First-principles data

SnGe5C2 (Pmm2) was studied in PBEsol, where its enthalpy of formation equals 0.44 eV atom⁻¹.
Within MACE-MPA-0 (machine-learned potential), VGa4 (Im-3m) is found to have an enthalpy of formation of -0.12 eV atom⁻¹.
Sr4ZnCdPb4O2S12 (P-4) was studied in LDA (remark: doubtful: it includes the strain energy of another functional's geometry), where its enthalpy of formation equals -1.07 eV atom⁻¹.
Ti3Ni2Ga3 (P-62m) was studied in optB88-vdW (remark: doubtful: it includes the strain energy of another functional's geometry), where its enthalpy of formation equals -0.48 eV atom⁻¹.
Within r2SCAN+SOC, LuAg5 (C2/m, #12) (remark: doubtful: it includes the strain energy of another functional's geometry) is found to have an enthalpy of formation of -0.11 eV atom⁻¹.
Within LAK, Mg4MnSTe4 (I-4, #82) (remark: doubtful: it includes the strain energy of another functional's geometry) is found to have an enthalpy of formation of -1.02 eV atom⁻¹.
Within r²SCAN, Ni9AuPb2 (P4/mmm, #123) is found to have an enthalpy of formation of 0.17 eV atom⁻¹.
Sr2CoPO6 (Fm-3m, #225) was studied in PBEsol, where its enthalpy of formation equals -2.20 eV atom⁻¹.
In2ZrCl6 (P-3m1, #164) was studied in rev-vdW-DF2, where its enthalpy of formation equals -1.59 eV atom⁻¹.
Within MS2, InAl5As3P3 (P3m1, #156) (remark: doubtful: it includes the strain energy of another functional's geometry) is found to have an enthalpy of formation of -0.59 eV atom⁻¹.
Cs2SrTe2 (Ibam, #72) was studied in PET-OMAD-S+D3(BJ) (machine-learned potential), where its enthalpy of formation equals -1.22 eV atom⁻¹.
AgFeIr2 (Fm-3m, #225) was studied in LDA (remark: doubtful: it includes the strain energy of another functional's geometry), where its enthalpy of formation equals 0.50 eV atom⁻¹.